## Nb (Im-3m), +1.6% biaxial strain in the (110) plane, other dimensions held
r2SCAN+rVV10 results
density of electronic states g(E) within roughly 0.2 eV on either side of the Fermi level: 1.515 states/eV per atom
average v_F: 5.608 10⁵ m/s
strain energy: 10.78 meV/atom
half-trace of the in-plane stress tensor (compression negative): 5.793 GPa

## Nb6Co (I4/mmm)
r2SCAN results
density of electronic states g(E) within roughly 0.2 eV on either side of the Fermi level: 1.027 states/eV per atom

## Ti3MoCo2Cu2 (P4mm)
PBEsol+SOC results
density of electronic states g(E) within roughly 0.2 eV on either side of the Fermi level: 0.618 states/eV per atom

## AlNiPt2Co2 (C2/m), [001] axis strained uniaxially by +3%
MS-B86bl results
remark: doubtful: the cells may be in different spin or electronic states, so their differences needn't come from the stated change
density of electronic states g(E) within roughly 0.2 eV on either side of the Fermi level: 0.869 states/eV per atom
spin polarisation of the electronic states near the Fermi level: -54.25 %
maximum local spin moment: 1.800 μ_B

## AgCoW2 (Pmm2), 8 GPa
HSE06 results
density of electronic states g(E) within roughly 0.2 eV on either side of the Fermi level: 0.483 states/eV per atom
average v_F: 5.576 10⁵ m/s

## Zn2Pu (P6/mmm)
HSE06 results
density of electronic states g(E) within roughly 0.2 eV on either side of the Fermi level: 0.403 states/eV per atom
spin polarisation of the electronic states near the Fermi level: 22.36 %
maximum local spin moment: 5.133 μ_B

## Ga2NiFe (P4/mmm)
PBEsol+SOC results
density of electronic states g(E) within roughly 0.2 eV on either side of the Fermi level: 0.523 states/eV per atom

## CrIr3 (Pm-3m)
LAK results
density of electronic states g(E) within roughly 0.2 eV on either side of the Fermi level: 0.662 states/eV per atom
average v_F: 5.857 10⁵ m/s
spin polarisation of the electronic states near the Fermi level: 42.84 %
maximum local spin moment: 2.741 μ_B

## FeZrC2 (P4/nmm)
OFR2 results
density of electronic states g(E) within roughly 0.2 eV on either side of the Fermi level: 0.374 states/eV per atom

## YGe3 (Cmcm), (100) biaxial strain, ε = -1%
HSE06 results
density of electronic states g(E) within roughly 0.2 eV on either side of the Fermi level: 0.309 states/eV per atom
strain energy: 1.823 meV/atom
half-trace of the in-plane stress tensor (compression negative): -1.555 GPa

## Al5CuPtAg (P4mm), keeping the CoPtCuAl5 lattice
r2SCAN results
density of electronic states g(E) within roughly 0.2 eV on either side of the Fermi level: 0.311 states/eV per atom

## NdOI (P4/nmm), keeping the NdOAt lattice
LDA+U results
density of electronic states g(E) within roughly 0.2 eV on either side of the Fermi level: 1.254 states/eV per atom
spin polarisation of the electronic states near the Fermi level: 99.94 %
maximum local spin moment: 2.941 μ_B

## Ga4Pd2Sc3 (P-6)
PBEsol results
density of electronic states g(E) within roughly 0.2 eV on either side of the Fermi level: 0.358 states/eV per atom
VRH shear modulus G: 57.27 GPa
VRH Young's modulus: 146.4 GPa
elastic constant C11: 195.7 GPa
elastic constant C12: 67.29 GPa
elastic constant C13: 90.37 GPa

## CoY3C4 (C2/m), keeping the Ca3CoC4 lattice
HSEsol results
density of electronic states g(E) within roughly 0.2 eV on either side of the Fermi level: 0.268 states/eV per atom

## SnInAu6 (Cmmm)
r2SCAN-L results
density of electronic states g(E) within roughly 0.2 eV on either side of the Fermi level: 0.357 states/eV per atom

## CdPd (Pm-3m)
MS1 results
density of electronic states g(E) within roughly 0.2 eV on either side of the Fermi level: 0.403 states/eV per atom